Computed values

r2SCAN meta-GGA gives a Ge$_{\mathrm{Al}}$ center in cubic aluminum vanadate (F$\bar{4}$3m, cubic) (with 12.5% germanium) a total magnetization of the cell of 1 μ_B and a highest spin magnetic moment among all atomic sites of 0.198 μ_B.